With DFT-r2SCAN, we obtain for WC-type MoN (ε = +2% along [1-100], all other strain components zero) a density of states within about 0.2 eV of the Fermi level of 0.552 states/eV per atom, a mean Fermi velocity of 6.218 10⁵ m/s, an energy relative to the unstrained cell of 7.543 meV/atom and a uniaxial stress, positive in tension of 11.94 GPa. Calculations on Sn3Si5 (R3m) (on the lattice of Ge3Si5) with DFT-PBEsol yield a density of states within about 0.2 eV of the Fermi level of 0.110 states/eV per atom. With DFT (LDA), we obtain for InGaPSb (Pm, #6) (ε<sub>biax</sub> = +1.5% in the (001) plane, all other strains zero) a density of states within about 0.2 eV of the Fermi level of 0.089 states/eV per atom. With SCAN, we obtain for Ba<sub>3</sub>Al<sub>3</sub>SiGe<sub>2</sub> (R32, #155) a density of states within about 0.2 eV of the Fermi level of 0.499 states/eV per atom.